First-principles data

compound  symmetry  method  remark  result
Cs3CeU2Te6  C2/m  r2SCAN+rVV10  -  effective density of valence states at 300 K 1e+21 per cm³; distance to the next valence band of its spin 0.00 eV; distance to the valence top of the other spin 1.45 eV
Zr2IBr5  Amm2  r2SCAN+rVV10  -  distance to the next valence band 2.87 eV
LiBa3PtO6  R-3c  r2SCAN meta-GGA  -  net moment 0.09 μB per atom
K3Tl3PbBr8  R-3m  r2SCAN+rVV10  -  mean Bader charge (K) 0.84 e; mean Bader charge (Tl) 0.68 e; mean Bader charge (Pb) 1.19 e; mean Bader charge (Br) -0.72 e
Pd4AuBi2  C2/m  r2SCAN meta-GGA  -  states at Fermi level with spin-orbit coupling 0.48 per eV per atom
BaGeSi  P2_13  HSE06 hybrid DFT  -  calculated band gap 0.43 eV
Eu3Zr(PO4)4  Cm  r2SCAN meta-GGA  -  electrons per atom (filled shells, P 3p) 1.0; band centre from the Fermi level (filled shells, P 3p) -7.12 eV; electrons per atom (filled shells, O 2p) 4.9; band centre from the Fermi level (filled shells, O 2p) -4.73 eV
Na3Np4O12  C2/c  r2SCAN meta-GGA  -  electron mass (along b) 10 m_e; electron mass (at 3° from [101]) 16 m_e
Sr2In  I4/mmm  r2SCAN meta-GGA  -  shear modulus 13.6 GPa; Young's modulus 33.4 GPa; Poisson ratio 0.22; density 3.92 g/cm³; hydrostatic bulk modulus 20.1 GPa; universal anisotropy index 0.51
La2Pd2Ag3  C2/m  r2SCAN meta-GGA  metallic, and in good metals electrons carry most of the heat  bulk over shear modulus 3.54; longitudinal sound speed 3.59 km/s; transverse sound speed 1.63 km/s; mean sound speed 1.83 km/s; Debye temperature 194 K; minimum lattice thermal conductivity 0.48 W/(m K)
Cs2ZnSiS4  Fddd  r2SCAN+rVV10  -  energy of formation -1.25 eV per atom
Ru4Al13  C2/m  r2SCAN meta-GGA  -  electrons per atom (filled shells, Ru 4d) 7.7; band centre from the Fermi level (filled shells, Ru 4d) -2.72 eV; electrons per atom (filled shells, Al 3p) 2.1; band centre from the Fermi level (filled shells, Al 3p) -3.98 eV
V3Cr2Mn  P4/mmm  r2SCAN meta-GGA  -  electrons per atom (filled shells, V 3d) 3.9; band centre from the Fermi level (filled shells, V 3d) -1.64 eV; electrons per atom (filled shells, Cr 3d) 5.2; band centre from the Fermi level (filled shells, Cr 3d) -1.59 eV; electrons per atom (filled shells, Mn 3d) 5.9; band centre from the Fermi level (filled shells, Mn 3d) -2.13 eV
Mo12PtGe3  Pmmm  r2SCAN meta-GGA  -  states at Fermi level with spin-orbit coupling 0.45 per eV per atom
RbV5S8  Cm  r2SCAN meta-GGA  -  energy of formation -1.30 eV per atom
Ti3PdZn2  Pmmm  r2SCAN meta-GGA  -  field gradient Vzz (Pd) 1.86 ×10²¹ V/m²; field gradient's asymmetry (Pd) 0.38; quadrupole coupling size (Pd) 29.7 MHz; highest NQR line (Pd) 8.66 MHz; field gradient Vzz (Zn) -4.82 ×10²¹ V/m²; field gradient's asymmetry (Zn) 0.07